Simulation summary

Within HSE06, interstitial N in HfZrO4 (space group Pc) (an ordered alloy, in its lowest form at each charge) (remark: the same atoms are lower as another defect; not checked against measurements) is found to have a lowest principal value of the elastic dipole tensor for q = -3, EF = E_VBM (positive = expansive) of 7.4 eV, an intermediate principal value of the elastic dipole tensor (positive = expansive) for charge state -3, Fermi level at the VBM of 17.2 eV and an elastic dipole tensor, max. principal value (q = -3, EF at VBM, > 0 for expansion) of 26.0 eV.
Interstitial O in NiSi2 (space group Fm-3m) (in the lowest form on its migration path) was studied in PBEsol (remark: not checked against measurements), where its P_min, lowest principal value of the elastic dipole tensor Pij (P > 0 for expansion) equals 3.7 eV, its intermediate principal elastic dipole component (sign convention: positive = expansive) equals 9.3 eV and its maximum eigenvalue of the elastic dipole tensor Pij (positive = expansive) equals 20.9 eV.
Within r²SCAN, a vacancy of S in zinc-blende ZnS (space group F-43m) (in its lowest form at each charge) (remark: not checked against measurements) is found to have an algebraically smallest eigenvalue of Pij, the elastic dipole tensor, in the 0 charge state (positive if the crystal expands) of -11.8 eV, an intermediate eigenvalue of the elastic dipole tensor in charge state 0 (positive for lattice expansion) of -11.8 eV and a largest principal value of the elastic dipole tensor in charge state 0 (positive for lattice expansion) of -5.2 eV.
Within r²SCAN, Nb on Si's site in α-quartz SiO2 (space group P3221) (in its lowest form at each charge) (remark: the supercell may bias an open shell's anisotropy; not checked against measurements) is found to have a lowest principal value of the elastic dipole tensor for q = -1, EF = E_VBM (positive = expansive) of 1.6 eV, an intermediate principal value of the elastic dipole tensor (positive = expansive) for charge state -1, Fermi level at the VBM of 4.4 eV and an elastic dipole tensor, max. principal value (q = -1, EF at VBM, > 0 for expansion) of 8.7 eV.